Crystal  Space group  Method  Compression modulus [GPa]
tetragonal Mg4LaAl3  P4/mmm  GGA-PBEsol  49
tetragonal Sr2CaAl  P4mm  HSE  19